{"compound": "CaMgGe", "space_group": "F-43m", "method": "GW (G0W0 from PBE)", "calculated bandgap [eV]": 1.05}
{"compound": "TaNbO5", "space_group": "P2_1/m", "system": "+1.6% biaxial strain parallel to (001), zero out-of-plane strain", "method": "GGA-PBEsol", "conduction-band effective mass [m0]": 0.66}
{"compound": "ScGaO3", "space_group": "P6_3/mmc", "method": "GW (G0W0 from PBE)", "calculated bandgap [eV]": 4.69}
{"compound": "MgTeO", "space_group": "R3", "method": "MACE-MPA-0 (machine-learned potential)", "Voigt–Reuss–Hill shear modulus [GPa]": 10.75, "polycrystalline Young's modulus (Hill) [GPa]": 30.24, "elastic constant C11 [GPa]": 75.13, "elastic constant C12 [GPa]": 52.47, "elastic constant C13 [GPa]": 44.09, "elastic constant C33 [GPa]": 60.30}